Computed values

| formula | symmetry | system | method | remark | result |
|---|---|---|---|---|---|
| PtAl₂ | Fm3̄m | Al vacancy (v_Al) diffusion, diffusion of the material's own atoms | DFT (r2SCAN) | - | ΔV_rel (ground state) -5.5 Å3; relaxation volume ΔV_rel at the transition state -3.8 Å3 |
| HCN adsorbate on Al/Cu-terminated η2-CuAl(001) slab (axes b < c < a) | - | - | optB88-vdW//rev-vdW-DF2 | the same calculation in rev-vdW-DF2 missed its lab check on binding energies | harmonic free energy of adsorption at 10 Pa and 200 °C -0.30 eV; harmonic free energy of adsorption at 10 Pa and 300 °C -0.05 eV; harmonic free energy of adsorption at 10 Pa and 400 °C 0.19 eV |
| amorphous multicomponent oxide with In, Ga and Zn cations in a mole ratio of 5:1:6 | - | O atom (bonded to 1 In, 1 Ga and 1 Zn; 2.82 Å from the defect) at an O vacancy holding one H (charge +1; as H on metal; the missing O was bonded to 4 Zn; nearest metals Zn at 1.9 Å, Zn at 1.9 Å, Zn at 1.9 Å, Zn at 2.2 Å and Ga at 3.4 Å) | LAK on r2SCAN geometries | such values missed their lab check; a learned potential made the glass | ¹⁷O quadrupolar coupling constant C_Q 4.41 MHz |
| reaction Co(tmeda)Cl2* → Co(CH3N(CH2)CH2CH2N(CH3)CH3)Cl2* + H* on Si-terminated CoSi2(111) precovered with 6.1 Co per nm² | - | 1.49 nm² cell, tmeda: tetramethylethylenediamine | optB88-vdW//rev-vdW-DF2 | the same calculation in rev-vdW-DF2 missed its lab check on clean surfaces' barriers; an adsorbed state may be short-lived; the barrier may be too high, as the path starts above the reactants' lowest state | activation energy from the adsorbed reactant 1.00 eV |
| SiF₄* dissociation to SiF₃* + F* over Si-precovered, Si-terminated Mo₃Si(110) (14.8 adatoms/nm²) | - | lateral cell area: 1.35 nm² | rev-vdW-DF2 | not checked against measurements; the surface itself rearranges; the layer rearranges into a higher form than its reference, and a lower one may exist; an adsorbed state may be short-lived; the layer has a lower arrangement that the search missed | ΔE_rxn (species adsorbed separately) -0.44 eV |
| monoclinic HfO₂ | P2₁/c | pair made of substitutional Si on the Hf site and substitutional Sc on the Hf site, charge 0, spin 1/2, about C1 symmetry, nucleus: O with 1 Si at 1.73 Å and 1 Hf at 2.21 Å, with the most spin | DD-PBE0 on HSE06 geometries | a lower, rearranged state exists | a_iso(¹⁷O) -64.9 MHz; anisotropic ¹⁷O hyperfine coupling constant b (A∥ = a + 2b) -83.9 MHz; C_Q(¹⁷O) 8.35 MHz; spin-up minus spin-down electron count in the atom's Voronoi cell 0.514 electrons |
| bare W(110) | - | I atom (in I3Ti; bonded to Ti, and to 3 W of the surface; one of 2 alike) of reacted TiI4 (split into I3Ti (on W) and I (on W)), coverage 0.88 per nm² | PBEsol ΔSCF on r2SCAN+rVV10 geometries | not checked against measurements; other products may be lower | core-level I 3d5/2 binding-energy shift (relative to I bonded to Ti in gaseous titanium tetraiodide, after adding the adsorbate-free surface's work function) -0.79 eV |
| gaseous Ti(NMe2)3 | - | name: tris(dimethylamido)titanium | binary-encounter-Bethe (BEB) theory on G0W0 levels//ωB97X-D3(BJ) | not checked against measurements | total electron-impact ionization cross section at 8 eV 0.189 Å²; total electron-impact ionization cross section at 10 eV 1.36 Å²; total electron-impact ionization cross section at 12 eV 2.82 Å²; total electron-impact ionization cross section at 15 eV 5.78 Å²; total electron-impact ionization cross section at 20 eV 12.5 Å²; total electron-impact ionization cross section at 30 eV 22.1 Å² |
| amorphous In-Ga-Zn oxide (In:Ga:Zn = 5:1:3) | - | In atom (with a share of the trapped electrons; neighbours O at 2.12, 2.14 and 2.16 Å; nearest metal Zn at 2.54 Å; 2.86 Å from the defect) at interstitial H (charge -1; as a hydroxyl; nearest metals Zn at 2.3 Å, In at 2.6 Å, Ga at 2.8 Å, In at 2.9 Å and Zn at 3.0 Å) | r2SCAN ΔSCF | not checked against measurements; a learned potential made the glass; it may ionize in a larger cell; metals trap two of the electrons, and in HSE06 such forms are almost never as stable as charge +1; without the cell's charged background, about 0.2 eV higher per unit of positive charge | In 3d XPS binding energy shift vs. the mean over In atoms in the defect-free film -0.49 eV |
| the gas-phase ligand exchange TiH3Cl + AlH3 → TiH4 + AlH2Cl | - | - | collision-limit rate theory on ωB97M-V//ωB97X-D3(BJ) | not checked against measurements; no saddle was found, and the real rate may be far lower; the pair may be trapped as a complex | log10 of an upper limit on the rate constant (cm³ molecule⁻¹ s⁻¹) at 100 °C in the high-pressure limit -16.0; log10 of an upper limit on the rate constant (cm³ molecule⁻¹ s⁻¹) at 200 °C in the high-pressure limit -14.5; log10 of an upper limit on the rate constant (cm³ molecule⁻¹ s⁻¹) at 300 °C in the high-pressure limit -13.6; log10 of an upper limit on the rate constant (cm³ molecule⁻¹ s⁻¹) at 400 °C in the high-pressure limit -12.9 |
| CF₃C(O)CCOH on Rh(100) | - | - | RPBE//rev-vdW-DF2 | the same calculation in rev-vdW-DF2 missed its lab check | E_ad (negative = bound) -2.83 eV; energy of formation from H₂O(g), CH₄(g), HF(g) and H₂(g) 8.20 eV |
| Pt at the Σ3 (112)[1-10] symmetric tilt grain boundary in fcc Cu | - | one solute atom per 0.63 nm² | RPBE | only its sign in r2SCAN was checked against measurements | ΔW_sep per solute atom (Rice-Wang), solute at the most stable site of either fracture surface, negative for embrittlement 0.01 eV |
| O at the Σ9 (114)[1-10] symmetric tilt grain boundary in fcc Ir | - | 0.8 solute atoms per nm² | RPBE | the same calculation in r2SCAN missed its lab check; a lower structure may exist | solute segregation energy from its most stable site in bulk Ir to the most favourable segregation site (negative for exothermic segregation) -1.37 eV |
| protolytic cleavage of a ligand from InCl₃ by (CH₃)₃CNH₂ yielding In((CH₃)₃CNH)Cl₂ and HCl in the gas phase | - | - | collision-limit rate theory on CCSD(T)//ωB97X-D3(BJ) | the same calculation in ωB97M-V missed its lab check on rates; no saddle was found, and the real rate may be far lower; the pair may be trapped as a complex | log10 of an upper limit on the rate constant (cm³ molecule⁻¹ s⁻¹) at 100 °C in the high-pressure limit -20.3; log10 of an upper limit on the rate constant (cm³ molecule⁻¹ s⁻¹) at 200 °C in the high-pressure limit -18.2; log10 of an upper limit on the rate constant (cm³ molecule⁻¹ s⁻¹) at 300 °C in the high-pressure limit -16.8; log10 of an upper limit on the rate constant (cm³ molecule⁻¹ s⁻¹) at 400 °C in the high-pressure limit -15.8 |
| monoclinic Ga₂O₃ | - | pair made of substitutional In on the Ga site and substitutional Ca on the Ga site, charge 0, spin 1/2, on the Ga site with 6 O at a mean 2.00 Å and the Ga site with 6 O at a mean 2.00 Å, about C1 symmetry, nucleus: O with 3 Ga at 1.84 to 1.97 Å, 2.79 Å from the atom with the most spin | hybrid DFT (HSE06) | - | local p-channel spin population (PAW-sphere projection) 0.055 electrons |
| amorphous Ga-Zn-O with Ga:Zn = 2:1 | - | Zn atom (bonded to 4 O; 2.46 Å from the defect) at interstitial H (charge +1; as a hydroxyl; nearest metals Ga at 2.4 Å, Zn at 2.5 Å, Ga at 2.5 Å, Ga at 2.6 Å and Zn at 3.3 Å) | DFT (r2SCAN) | not checked against measurements; a learned potential made the glass; without the cell's charged background, about 0.2 eV higher per unit of positive charge; with the core hole its sign may differ | initial-state Zn 1s core-level shift (CLS) from the mean Zn binding energy in the defect-free film 0.32 eV; initial-state ΔBE(Zn 1s) vs. the same atom without the defect 0.40 eV |
| HfSiO₄ | I4₁/amd | pair made of a Si antisite on the Hf site and substitutional F on the O site, charge +1, atom: O with 2 Si at 1.67 to 1.70 Å and 1 Hf at 2.20 Å, 1.7 Å from the defect | DFT (r2SCAN) | - | ground-state partial charge on oxygen from Bader analysis -1.59 e; change in O Bader charge relative to the perfect crystal -0.11 e |
| corundum (Al₂O₃) | - | pair made of substitutional Si on the Al site and substitutional Mg on the Al site, charge +1, spin 1/2, about C1 symmetry, nucleus: Mg with 6 O at 1.93 to 2.33 Å, part of the defect, 2.33 Å from the atom with the most spin | DD-PBE0 on HSE06 geometries | the isotropic part lacks core polarization | ²⁵Mg Fermi contact term a_iso 2.36 MHz; b(²⁵Mg) = (A∥ − a)/2 -0.45 MHz |
| gaseous Mn(OAc) | - | name: (acetato)manganese | G0W0@ωB97X-D3(BJ)//ωB97X-D3(BJ) | not checked against measurements | ionisation energy of occupied level 1, counted from the highest, degenerate levels grouped 7.4 eV; ionisation energy of occupied level 2, counted from the highest, degenerate levels grouped 10.4 eV; ionisation energy of occupied level 3, counted from the highest, degenerate levels grouped 11.1 eV; ionisation energy of occupied level 4, counted from the highest, degenerate levels grouped 11.8 eV; ionisation energy of occupied level 5, counted from the highest, degenerate levels grouped 11.9 eV; ionisation energy of occupied level 6, counted from the highest, degenerate levels grouped 13.0 eV |
| ZrSiO₄ | I4₁/amd | missing Zr atom, μ_tot(q = +2) = 2 μB, μ_tot(q = +1) = 1 μB | hybrid DFT (HSE06) | such values missed their lab check | PL band width W(0 K) for electron capture by the +2 state 0.51 eV |
| bare TiN(100) | - | ordered monolayer of the carboxylic acid C12H22O2 (R-COOH → RCOO* + ½ H2, R = undec-10-enyl), 3.2 molecules per nm², 2 per cell | r2SCAN+rVV10 on rev-vdW-DF2 geometries | not checked against measurements | grafting energy per molecule from the vapour onto the ungrafted surface (favourable when negative) -3.24 eV; WF of the uncoated surface 2.79 eV |
| diamond cubic Si | Fd3̄m | pair made of Se on a lattice site and Ga on a lattice site, charge 0, spin 1/2, about C3v symmetry, nucleus: Si with 4 Si at 2.36 Å, 4.49 Å from the atom with the most spin, mean of 3 alike | hybrid DFT (HSE06) | probably depends on the cell's size | spin-up minus spin-down electron count in the atom's Voronoi cell 0.001 electrons; l = 0 projected spin population in the atom's PAW sphere 0.001 electrons |
| uncovered (111) face of aluminum | - | band of the C-O stretch of CO bonded to Ru (mixed with the C-O stretch of CO bonded to Al; the higher in wavenumber of 2 such; one mode per cell) at the reacting site after the step Ru(dmbd)(CO)3 → Ru(dmbd)(CO)2* + CO* (dmbd = 2,3-dimethylbutadiene), A_cell = 1.1 nm² | rev-vdW-DF2 | not checked against measurements; the product may have lower forms | IR band intensity per simulation cell (electric field along the surface normal) 140 km/mol |
| hydroxylated MgO(111) substrate with 13.1 × 10¹⁴ bridging OH groups/cm² | - | surface O atom (bonded to H and 2 Mg, and to Si of the adsorbate; donating an H bond to Cl; 0.3 Å above the adsorbate-free surface's top heavy atom; one of 2 alike) beside reacted SiH2Cl2 (split into SiH2 (on O) and 2 × Cl (with no bond to the surface)), surface concentration Γ = 1.09 nm⁻² | HSE06 ΔSCF on r2SCAN+rVV10 geometries | its lab check passed, but had no case like this; other products may be lower | BE(O 1s) relative to E_vac of the surface prior to adsorption (single-line experimental calibration) 534.87 eV; XPS chemical shift of O 1s from the substrate component 2.79 eV |